DFT results

* SrCa₂Pd₇Pt₂ (space group #166): r2SCAN electric field gradient Vzz at Sr 8.98 ×10²¹ V/m², quadrupole asymmetry parameter for strontium 0.00, modulus of the strontium nuclear quadrupole coupling e²Qq/h 66.2 MHz, highest Sr NQR frequency 11.0 MHz, electric field gradient Vzz at Ca 0.56 ×10²¹ V/m², quadrupole asymmetry parameter for calcium 0.00